Sr2Ca6SiGe3 [Pm] by HSE06 hybrid DFT → volume 29.5 Å³ per atom